palladium monosilicide in Pnma, #62, MnP-type structure, axes b < a < c, in shear on (101) along [010], other stresses relaxed; RPBE; true (Cauchy) shear stress when sheared by 1.4%: 1.02 GPa; true (Cauchy) shear stress when sheared by 3.5%: 2.52 GPa; true (Cauchy) shear stress when sheared by 7%: 4.86 GPa; true (Cauchy) shear stress when sheared by 10.5%: 6.77 GPa; true (Cauchy) shear stress when sheared by 12.2%: 7.55 GPa; true (Cauchy) shear stress when sheared by 14%: 8.20 GPa
niobium disilicide in P6₂22, #180, C40 structure, in shear on (11-20) along [0001], other stresses relaxed; GGA-PBEsol; true (Cauchy) shear stress when sheared by 1.4%: 1.93 GPa; true (Cauchy) shear stress when sheared by 3.5%: 4.82 GPa; true (Cauchy) shear stress when sheared by 7%: 9.53 GPa; true (Cauchy) shear stress when sheared by 10.5%: 14.0 GPa; true (Cauchy) shear stress when sheared by 14%: 17.9 GPa; true (Cauchy) shear stress when sheared by 17.5%: 21.0 GPa